DFT results

Within PET-MAD-S 1.6 (machine-learned potential), Cd4S2SeTe (space group Pm) is found to have a volume of 28 Å³/atom.